r2SCAN+rVV10 predicts that VInO$_2$F$_4$ (space group P$\bar{1}$, No. 2) has a formation energy from the elements of -2.74 eV atom⁻¹.

r²SCAN gives Ta$_2$MgC (space group P$\bar{3}$m1, No. 164) a formation energy from the elements of -0.43 eV atom⁻¹.

r²SCAN predicts that AgFeSe2 (space group Pna21) has a formation energy from the elements of -0.32 eV atom⁻¹.

r2SCANh gives Ta$_{15}$PdAg$_{16}$O$_{47}$F (space group P1, No. 1) a formation energy from the elements of -2.14 eV atom⁻¹.

r²SCAN gives ThTl$_2$Te$_3$ (space group C2/m, No. 12) a formation energy from the elements of -0.97 eV atom⁻¹.

r²SCAN gives W$_3$Al$_2$N$_6$ (space group Cmcm, No. 63) a formation energy from the elements of -0.87 eV atom⁻¹.

r²SCAN gives W$_3$Tl$_8$O$_{13}$ (space group P2, No. 3) a formation energy from the elements of -1.61 eV atom⁻¹.

r²SCAN gives Ni$_2$TcV$_5$ (space group P$\bar{4}$m2, No. 115) a formation energy from the elements of -0.21 eV atom⁻¹.

r²SCAN predicts that YB$_6$ (space group Pm$\bar{3}$m, No. 221) has a formation energy from the elements of -0.46 eV atom⁻¹.

r²SCAN gives V3Ga2C2 (space group P63/mmc) a formation energy from the elements of -0.53 eV atom⁻¹.

r2SCAN+rVV10 predicts that Rb$_2$S$_2$ (space group P$\bar{6}$2m, No. 189) has a formation energy from the elements of -1.10 eV atom⁻¹.

r2SCAN+rVV10 gives Mg$_4$N$_2$S (space group R$\bar{3}$m, No. 166) a formation energy from the elements of -0.99 eV atom⁻¹.

r²SCAN gives Al$_2$PtNi$_2$Si (space group P$\bar{3}$m1, No. 164) a formation energy from the elements of -0.63 eV atom⁻¹.

r²SCAN predicts that Al$_2$In$_2$C (space group R$\bar{3}$m, No. 166) has a formation energy from the elements of 0.04 eV atom⁻¹.

r²SCAN gives MoOsB4 (space group Pmmn) a formation energy from the elements of -0.37 eV atom⁻¹.

r²SCAN predicts that TlBa$_6$Sr$_6$O$_{26}$ (space group P$\bar{1}$, No. 2) has a formation energy from the elements of -1.92 eV atom⁻¹.